First-principles data

hexagonal Sc6AgTe2 (scandium silver telluride) (P-62m) / PET-OMat-S (machine-learned potential) (remark: without LO-TO splitting) / top zone-centre optical mode 218 1/cm
tetragonal BaMg6Sn2 intermetallic (P4/mmm), neutral antisite tin on the magnesium sublattice (14-fold site), 36-atom supercell / DFT-PBEsol / DOS within ~0.4 eV of EF 0.353 states/eV per atom
w-BN (P63mc), Ga substituting for B, 1 in 36 / DFT-r2SCAN / a-axis length 2.564 Å / c-axis length 4.238 Å / mean dopant-site bond length (CN = 4) 1.792 Å / volume change per atom 2.314 %
triclinic Sb2SeTe2 (P-1), two-dimensional crystal, layer count 2 / PET-OMAD-S+D3(BJ) (machine-learned potential) (remark: doubtful) / cleaving energy 0.76 J/m^2
Ta2NbAsP2 (Amm2), (010) surface, 19.9 Å film / DFT-PBEsol / DOS within ~0.2 eV of EF 0.316 states/eV per atom
tetragonal HgSb2 (mercury antimonide) (I4_1/amd), (110) face, film 6.2 angstroms in thickness / DFT-HSE06 / workfunction 4.46 eV
O3-LiTiS2, neutral titanium-site vacancy, relative to the pure elements, supercell of 52 atoms / DFT-r2SCAN / formation enthalpy 2.86 eV
PtNi6 (R-3m) / DFT-r2SCAN / DOS within ~0.2 eV of EF 1.096 states/eV per atom / spin polarization P close to the Fermi level -73.88 % / maximum site-projected spin moment 0.869 Bohr magnetons